1. Na2HfAs2 (Ibam): a learned potential, on a structure that the potential relaxed and DFT didn't equilibrium volume V0 from ML force field relaxation only (no DFT relaxation) 27.49 Å³/atom, MLFF formation energy E_form of the MLFF-optimised structure without DFT re-optimisation -0.670 eV per atom, energy relative to competing phases from a machine-learning potential, on a geometry optimized with the potential but not with DFT 131 meV per atom
2. SbO(PO4) (C2/c): evGW0 from r2SCAN evGW0 direct band gap 6.39 eV
3. Na2Zn2TeO6 (C2221): HSE06 computed smallest direct band-gap energy Eg,dir 4.04 eV
4. Ba8Zr3Ta4O24 (P-3m1): HSE06 computed smallest direct band-gap energy Eg,dir 4.59 eV
5. Pd2SeBr2 (I-4m2): r²SCAN bulk modulus 21 GPa
6. RbCuHfSeS2(110) surface (Cmcm): r²SCAN γ_surf 0.51 J m-2
7. Ca2PbZrO6 (P-1): r2SCAN, Reuss's bound at 300 K bulk modulus (Reuss bound) at 300 K calculated with r²SCAN 117.6 GPa
8. Hf9Ta7N24 (R3), (10-11) surface: r²SCAN γ_surf 1.73 J m-2